At the r2SCAN level, KZnScTe3 (space group Cmmm) shows a high-frequency dielectric constant of 6.97, a min. optical phonon freq. of -24 cm-1, a max. Gamma-point phonon frequency (incl. LO/TO splitting) of 247 cm-1, a greatest of the three principal refractive indices of 2.84 and a largest principal component of the Born dynamical charge on scandium of 5.01 e.
At the r2SCAN level, Tl₂Te₂Se (space group Pnma, #62) shows a high-frequency dielectric constant of 13.50, a lowest zone-center optical phonon frequency of -18 cm-1 and a max. Gamma-point phonon frequency (incl. LO/TO splitting) of 182 cm-1.
At the r2SCAN level, CuMg₂SbS₄ (space group R3m, #160) shows a high-frequency dielectric constant of 9.19.
At the r2SCAN level, K₃Au₃P₂ (space group R3̄m, #166) shows a high-frequency dielectric constant of 7.90.
According to r2SCAN, NaHfF₅ (space group Pnma, #62) has a high-frequency dielectric constant of 2.06, a lowest zone-center optical phonon frequency of 20 cm-1 and a max. Gamma-point phonon frequency (incl. LO/TO splitting) of 619 cm-1.
According to r2SCAN, Au₃AsSe₃ (space group R3c, #161) has a high-frequency dielectric constant of 11.03.
According to r2SCAN, Ba4Hf3TiO12 (space group Im-3m) has a high-frequency dielectric constant of 4.69, a lowest zone-center optical phonon frequency of 19 cm-1, a max. Gamma-point phonon frequency (incl. LO/TO splitting) of 803 cm-1 and an average frequency of the IR-active modes of 19 cm-1.
At the r2SCAN level, Zr₂MoO₆F₂ (space group Cmm2, #35) shows a high-frequency dielectric constant of 4.59.
At the r2SCAN level, WOBr3 (space group P21/c) shows a high-frequency dielectric constant of 5.43, a min. optical phonon freq. of 17 cm-1, a max. Gamma-point phonon frequency (incl. LO/TO splitting) of 772 cm-1, a largest principal component of the Born dynamical charge on tungsten of 10.33 e and a greatest of the three principal refractive indices of 2.60.
According to r2SCAN, Nd6Ti8O25 (space group P-1) has a high-frequency dielectric constant of 5.38, a lowest zone-center optical phonon frequency of 28 cm-1, a max. Gamma-point phonon frequency (incl. LO/TO splitting) of 1036 cm-1 and an average frequency of the IR-active modes of 174 cm-1.
According to r2SCAN, LaCuAsI (space group P3̄m1, #164) has a high-frequency dielectric constant of 8.55, a lowest zone-center optical phonon frequency of -16 cm-1 and a max. Gamma-point phonon frequency (incl. LO/TO splitting) of 210 cm-1.
According to r2SCAN, Sr₂LaNbO₆ (space group P2₁, #4) has a high-frequency dielectric constant of 4.15, a lowest zone-center optical phonon frequency of 73 cm-1, a max. Gamma-point phonon frequency (incl. LO/TO splitting) of 735 cm-1 and an average frequency of the IR-active modes of 127 cm-1.
According to r2SCAN, CaGeF₆ (space group R3̄, #148) has a high-frequency dielectric constant of 1.97, a lowest zone-center optical phonon frequency of 97 cm-1 and a max. Gamma-point phonon frequency (incl. LO/TO splitting) of 684 cm-1.
At the r2SCAN level, KNaAl₂Te₄ (space group I4̄, #82) shows a high-frequency dielectric constant of 5.35.
At the PBEsol level, GeOsS (space group Pmn2₁, #31) shows a high-frequency dielectric constant of 18.96, a lowest zone-center optical phonon frequency of 112 cm-1, a max. Gamma-point phonon frequency (incl. LO/TO splitting) of 461 cm-1, an average Born effective charge of Os of -5.68 e and a greatest of the three principal refractive indices of 4.70.
According to r2SCAN, BeThB₂O₆ (space group Pca2₁, #29) has a high-frequency dielectric constant of 3.96, a lowest zone-center optical phonon frequency of 54 cm-1, a max. Gamma-point phonon frequency (incl. LO/TO splitting) of 1203 cm-1 and an average frequency of the IR-active modes of 111 cm-1.
At the r2SCAN level, ZnAu(CN)₃ (space group Ima2, #46) shows a high-frequency dielectric constant of 2.37, a lowest zone-center optical phonon frequency of -9 cm-1 and a max. Gamma-point phonon frequency (incl. LO/TO splitting) of 2291 cm-1.
According to r2SCAN, Cs₃Sc₃Zr₂S₁₀ (space group Cm, #8) has a high-frequency dielectric constant of 5.24.
At the r2SCAN level, RbLu₂F₇ (space group Cmmm, #65) shows a high-frequency dielectric constant of 2.16, a lowest zone-center optical phonon frequency of 56 cm-1 and a max. Gamma-point phonon frequency (incl. LO/TO splitting) of 542 cm-1.
According to r2SCAN, ZnAl₂SiP₄ (space group Pmn2₁, #31) has a high-frequency dielectric constant of 8.32.
According to r2SCAN, Ba₃O₂Te (space group Immm, #71) has a high-frequency dielectric constant of 4.61, a lowest zone-center optical phonon frequency of 47 cm-1 and a max. Gamma-point phonon frequency (incl. LO/TO splitting) of 379 cm-1.
According to r2SCAN, RaPb₂F₆ (space group I4/mmm, #139) has a high-frequency dielectric constant of 2.87.
According to r2SCAN, GeAsSe (space group Amm2, #38) has a high-frequency dielectric constant of 9.06.
At the r2SCAN level, half-Heusler TiRhSb (space group F4̄3m, #216) shows a high-frequency dielectric constant of 17.30, a lowest zone-center optical phonon frequency of 207 cm-1 and a max. Gamma-point phonon frequency (incl. LO/TO splitting) of 279 cm-1.